| Compound | Method | Remark | Energy change on segregation from the lowest-energy site in bulk Al (negative if energetically favourable) [eV] |
|---|---|---|---|
| in-plane diffusion of Zn in the Σ = 7 (321)[-111] symmetric tilt grain boundary of Al (fcc) | DFT (r2SCAN) | this method missed its lab check | -0.27 |